First-principles data

When HgBaO2 [R-3m] is calculated with HSE06, the computed Eg is 3.79 eV.
When a 2D form of NbS2H (two layers, turned 180°, S over S) is calculated with HSE06+D3, the computed Eg is 2.92 eV.
We ran HSE06 on Cd3Zn3Co2Mg4 [R-3m] (1 + 1 superlattice) and found that its computed Eg is 0.00 eV.
We ran HSE06 on WZrSe4 [R3m] (2 + 2 superlattice) and found that its computed Eg is 0.00 eV.
We ran HSE06 on GeSe2 [I-42d] and found that its computed Eg is 2.69 eV. When GeSe2 (amorphous) is measured, the optical gap is 2.2 eV (optical absorption).
When Nb2Ta2C3 [R-3m] (2 + 2 superlattice) is calculated with PBEsol, the computed Eg is 0.00 eV.
We ran HSE06 on GaInK2S4 [C2] (1 + 1 superlattice) and found that its computed Eg is 3.73 eV.
We ran PBEsol on CuMoTi2 [P4/mmm] and found that its computed Eg is 0.00 eV.
When Pb3Sn3SeSTe4 [P1] (2 + 2 superlattice) is calculated with HSEsol, the computed Eg is 0.27 eV.
When Sn4GaAlY4 [Pmmm] (1 + 1 superlattice) is calculated with HSE06, the computed Eg is 0.00 eV.
We ran PBEsol+D3(BJ) on CdZnK2F6 [P4/mmm] (1 + 1 superlattice) and found that its computed Eg is 2.89 eV.
We ran HSE06 on Y2RuZnC [P4/mmm] and found that its computed Eg is 0.00 eV.